Calculations on an As-on-Ga antisite defect in zincblende GaAs (q = +1, S = 1/2, approximately Td symmetry) with r2SCAN on HSE06 geometries yield an integrated spin density summed over all As sites of 0.87 electrons and an integrated spin density summed over all Ga sites of 0.13 electrons.